When Ca on Si's site in GeSi3 in P-4m2 (an ordered alloy, on the 2g site with 2 Si + 2 Ge neighbours at a mean 2.38 Å) is calculated with HSE06 hybrid DFT (remark: this charge state isn't settled), the nearest-neighbor Ca-Si distance (charge state +1) is 2.79 Å, the distance of the Ca atom from the lattice site, charge +1 is 0.97 Å, the nearest-neighbor Ca-Si distance (charge state 0) is 2.83 Å, the distance of the Ca atom from the lattice site, charge 0 is 0.98 Å, the nearest-neighbor Ca-Si distance (charge state -1) is 2.84 Å and the distance of the Ca atom from the lattice site, charge -1 is 0.92 Å.
We ran HSE06 hybrid DFT on Ca on C's site in 3C-SiC in F-43m and found that its nearest-neighbor Ca-Si distance (charge state +4) is 2.42 Å, its distance of the Ca atom from the lattice site, charge +4 is 0.94 Å, its nearest-neighbor Ca-Si distance (charge state +3) is 2.43 Å, its distance of the Ca atom from the lattice site, charge +3 is 0.98 Å, its nearest-neighbor Ca-Si distance (charge state +2) is 2.44 Å and its distance of the Ca atom from the lattice site, charge +2 is 1.00 Å.